Calculated properties

[optB86b-vdW on r²SCAN geometries] Ta4N5 (I4/m), Cd migration by the interstitial mechanism (remark: not checked against measurements; a lower path may be missing): migration barrier (along [001]) = 4.10 eV, upper bound on the migration barrier (in all three dimensions) = 5.17 eV, solution energy at the highest saddle (against bulk Cd) = 8.41 eV
[PBEsol on r²SCAN geometries] zirconium monocarbide (Fm-3m, #225), vacancy-mediated migration of Ge, on the Zr sublattice, in a pair with one Zr vacancy (remark: not checked against measurements; a lower path may be missing; activation energies built on it missed their lab check): migration barrier (in all three dimensions) = 5.25 eV, top of the highest hop in which the guest moves (above the lowest guest-vacancy pair) = 1.99 eV
[RPBE on r²SCAN geometries] hafnium monocarbide (Fm-3m, #225), Ga diffusing interstitially (remark: not checked against measurements): migration barrier (in all three dimensions) = 1.81 eV, solution energy at the highest saddle (against bulk Ga) = 8.76 eV
[RPBE on r²SCAN geometries] tantalum diboride (P6/mmm, #191), Cr diffusing interstitially (remark: not checked against measurements): migration barrier (within the (001) plane) = 2.41 eV, migration barrier (in all three dimensions) = 2.89 eV, solution energy at the highest saddle (against bulk Cr) = 8.66 eV, energy of the true interstitial above the lowest form, where it takes a host atom's site = 1.54 eV, migration barrier as a true interstitial, never resting on a host atom's site = 0.88 eV
[PBEsol on r²SCAN geometries] niobium diboride (P6/mmm, #191), vacancy-mediated migration of Li, on the Nb sublattice, in a pair with one Nb vacancy (remark: not checked against measurements; activation energies built on it missed their lab check): migration barrier (within the (001) plane) = 6.16 eV, upper bound on the migration barrier (in all three dimensions) = 8.88 eV, top of the highest hop in which the guest moves (above the lowest guest-vacancy pair) = 2.02 eV
[optB86b-vdW on r²SCAN geometries] Os (P63/mmc), Bi migration by the vacancy mechanism, on Os's site, paired with a vacancy of Os (remark: not checked against measurements): migration barrier (within the (001) plane) = 3.40 eV, upper bound on the migration barrier (in all three dimensions) = 3.52 eV, top of the highest hop in which the guest moves (above the lowest guest-vacancy pair) = 0.85 eV, solute-vacancy binding energy (positive if they attract) = 1.25 eV
[PBEsol] tetragonal rutile stannic oxide, Hf diffusing interstitially, path: the lowest for long-range travel along one line, charge +4 (remark: not checked against measurements): migration barrier = 1.10 eV, migration volume (positive if pressure raises the barrier) = 2.1 Å³, slope of the migration barrier with tensile biaxial strain in the (001) plane = -140 meV/%, slope of the migration barrier with tensile strain under uniaxial stress along [100] = -27 meV/%
[PBEsol] diffusion of H_i along the (011) twin interface in TiSi2 (Strukturbericht C54), a < b < c (remark: not checked against measurements): migration barrier (along [100]) = 0.97 eV, migration barrier (along [01-1]) = 0.85 eV, migration barrier in the easiest direction minus the bulk's = 0.41 eV, migration barrier in the easiest direction minus the bulk's, plus the segregation energy = -0.06 eV
[PBEsol on r²SCAN geometries] iridium monosilicide (Pnma, #62), Al diffusing interstitially, c > a > b (remark: not checked against measurements): migration barrier (along [010]) = 0.38 eV, migration barrier (within the (100) plane) = 0.78 eV, migration barrier (in all three dimensions) = 1.39 eV, solution energy at the highest saddle (against bulk Al) = 1.87 eV
[r2SCAN] diffusion of the interstitial B along the Σ9 (221)[1-10] symmetric tilt grain boundary in CsCl-type RuAl (remark: not checked against measurements; some host atoms leave their sites in the lowest form): migration barrier (along [1-10]) = 1.96 eV, migration barrier (along [11-4]) = 2.61 eV, migration barrier in the easiest direction minus the bulk's = 0.59 eV, migration barrier in the easiest direction minus the bulk's, plus the segregation energy = -1.19 eV
[r2SCAN] Mo2N (I41/amd), Li migration by the interstitial mechanism (remark: not checked against measurements; the host's order may not be its lowest; the perfect host can distort, which makes this less sure; the ideal crystal is unstable in this method): migration barrier (in all three dimensions) = 0.31 eV, solution energy at the highest saddle (against bulk Li) = 3.44 eV
[r2SCAN] boron nitride (F-43m, #216), Au diffusing interstitially, path: the lowest for long-range travel, charge -1 (remark: not checked against measurements): migration barrier = 5.52 eV, migration volume (positive if pressure raises the barrier) = 2.8 Å³, slope of the migration barrier with tensile biaxial strain in the (001) plane (minimum over orientations) = -217 meV/%, slope of the migration barrier with tensile biaxial strain in the (001) plane (maximum over orientations) = 21 meV/%, slope of the migration barrier with tensile strain under uniaxial stress along [110] (minimum over orientations) = -254 meV/%, slope of the migration barrier with tensile strain under uniaxial stress along [110] (maximum over orientations) = 68 meV/%
[PBEsol] diffusion of the interstitial C along the coincidence interface of Si-terminated NiSi2(111) with Ti-terminated TiN(111), near-coincidence 7:12 cell, rotated through 10.9°, TiN layer under -2.8% and -2.8% in-plane strain (remark: the same calculation in r2SCAN missed its lab check; an idealized interface): migration barrier (along [-101]) = 0.88 eV, migration barrier (along [1-21]) = 0.88 eV, migration barrier in the easiest direction minus the bulk's = 0.38 eV, migration barrier in the easiest direction minus the bulk's, plus the segregation energy = -1.86 eV
[PBEsol] Si2N2O (Cmc21), Ar migration by the interstitial mechanism, path: the lowest for long-range travel along one line, charge 0 (remark: not checked against measurements): migration barrier = 0.70 eV, migration volume (positive if pressure raises the barrier) = 1.4 Å³, slope of the migration barrier with tensile biaxial strain in the (001) plane = -53 meV/%, slope of the migration barrier with tensile strain under uniaxial stress along [100] = 2 meV/%
[r2SCAN] diffusion of the interstitial N along the coherent interface of C54 TiSi2(001) with O-terminated α-quartz SiO2(0001), 1:1 commensurate surface cells, twist angle 0.1°, in-plane strains of -2.9% and -3.4% in SiO2, axes chosen so that a < b < c (remark: this method missed its lab check; an idealized interface): migration barrier (along [110]) = 2.22 eV, migration barrier (in the plane, perpendicular to [110]) = 2.15 eV, migration barrier in the easiest direction minus the bulk's = 1.22 eV, migration barrier in the easiest direction minus the bulk's, plus the segregation energy = -1.20 eV
[RPBE on r²SCAN geometries] zirconium disilicide (Cmcm, #63), vacancy-mediated migration of Y, substitutional on the Zr site, bound to V_Zr, lattice parameters c < a < b (remark: not checked against measurements; activation energies built on it missed their lab check): migration barrier (within the (010) plane) = 4.76 eV, upper bound on the migration barrier (in all three dimensions) = 5.29 eV, top of the highest hop in which the guest moves (above the lowest guest-vacancy pair) = 4.76 eV
[optB86b-vdW on r²SCAN geometries] dinickel silicide (Pnma, #62), Nb diffusing interstitially, c > a > b (remark: not checked against measurements; the whole cell distorts, so it may depend on the cell's size): migration barrier (along [010]) = 1.54 eV, migration barrier (in all three dimensions) = 2.22 eV, solution energy at the highest saddle (against bulk Nb) = 5.00 eV
[RPBE on r²SCAN geometries] WN (Pm-3m), Sb migration by the interstitial mechanism (remark: not checked against measurements): migration barrier (in all three dimensions) = 4.34 eV, solution energy at the highest saddle (against bulk Sb) = 10.00 eV, energy of the true interstitial above the lowest form, where it takes a host atom's site = 0.61 eV, migration barrier as a true interstitial, never resting on a host atom's site = 3.73 eV
[RPBE on r²SCAN geometries] W (Pm-3n), Ge migration by the vacancy mechanism, on W's site, paired with a vacancy of W (remark: not checked against measurements): migration barrier (in all three dimensions) = 2.71 eV, top of the highest hop in which the guest moves (above the lowest guest-vacancy pair) = 1.30 eV, solute-vacancy binding energy (positive if they attract) = 0.43 eV
[PBEsol] diffusion of the interstitial C along the coincidence interface of C54 TiSi2(001) with Si-terminated 3C-SiC(111), 3:7 commensurate surface cells, twist angle 10.7°, in-plane strains of 1.6% and 1% in SiC, axes chosen so that a < b < c (remark: the same calculation in r2SCAN missed its lab check; an idealized interface): migration barrier (along [110]) = 1.83 eV, migration barrier (in the plane, perpendicular to [110]) = 1.83 eV, migration barrier in the easiest direction minus the bulk's = 0.89 eV, migration barrier in the easiest direction minus the bulk's, plus the segregation energy = -0.61 eV
[r2SCAN] RuTi (Pm-3m), Sc migration by the vacancy mechanism, on Ti's site, paired with a vacancy of Ti (remark: not checked against measurements; an upper bound; activation energies built on it missed their lab check): migration barrier (in all three dimensions) = 2.58 eV, top of the highest hop in which the guest moves (above the lowest guest-vacancy pair) = 2.13 eV
[r2SCAN] TiTaN2 (I4_1/amd, #141), Na diffusing interstitially, chemically ordered alloy (remark: not checked against measurements): migration barrier (along [100]) = 0.99 eV, migration barrier (in all three dimensions) = 1.11 eV, solution energy at the highest saddle (against bulk Na) = 9.17 eV, energy of the true interstitial above the lowest form, where it takes a host atom's site = 0.30 eV, migration barrier as a true interstitial, never resting on a host atom's site = 0.78 eV
[optB86b-vdW on r²SCAN geometries] IrAl (Pm-3m), Rh migration by the vacancy mechanism, on Al's site, paired with a vacancy of Al (remark: not checked against measurements; an upper bound; activation energies built on it missed their lab check): migration barrier (in all three dimensions) = 2.05 eV, top of the highest hop in which the guest moves (above the lowest guest-vacancy pair) = 1.51 eV
[r2SCAN] vanadium mononitride (P-6m2, #187), vacancy-mediated migration of Ge, on the V sublattice, in a pair with one V vacancy (remark: not checked against measurements; a structure wasn't relaxed in its final electronic state; activation energies built on it missed their lab check): migration barrier (within the (001) plane) = 2.62 eV, upper bound on the migration barrier (in all three dimensions) = 3.01 eV, top of the highest hop in which the guest moves (above the lowest guest-vacancy pair) = 0.51 eV